| crystal | space group | case | method | remark | ²⁷Al isotropic hyperfine coupling constant [MHz] | ²⁷Al anisotropic hyperfine constant b (A∥ = a + 2b) [MHz] |
|---|---|---|---|---|---|---|
| wurtzite AlN | P63mc | Ir on Al's site, charge -1, spin 3/2, about C3v symmetry, nucleus: Al with 4 N at 1.84 to 1.91 Å, 3.01 Å from the atom with the most spin, mean of 3 alike | PBEsol on HSE06 geometries | the isotropic part lacks core polarization | 5.09 | 0.54 |